Computed values

| Crystal | Case | Functional | Remark | Jump length across the barrier [angstrom] | Largest net atomic displacement in the glass network on barrier crossing [angstrom] | Em of that single hop from its higher-energy site (coarser settings) [eV] | ETS − E(deeper site) for that single hop at coarser settings [eV] |
|---|---|---|---|---|---|---|---|
| densified non-crystalline SiO2 | one Kr atom, closest guest–host pair Kr···O at 2.60 Å, in one cell's bottleneck, bounded by a ring of 8 Si plus 8 O and centred 1.69 Å from the nearest atom of the glass without the guest | r2SCAN+rVV10 | the glass is a bond-switching model | 6.5 | 0.8 | 1.13 | 2.87 |